crystal  case  method  mean internuclear distance r of the bonds taking part in the stretch [Å]
α-cristobalite SiO2(101) slab bearing 4.9 single silanols (≡Si-OH) per square nanometer of surface  band of the O-H stretch of weakly hydrogen-bonded OH bonded to Si (one mode per cell) at the reacting site before the step O-Ru(C5H5)(CO)2* + H2O → O-Ru(OH)(CO)2* + CpH (earlier: RuCpEt(CO)2 binds at O-H and loses Et as C2H6), slab model with a cell area of 1.6 nm²  GGA-PBEsol  0.973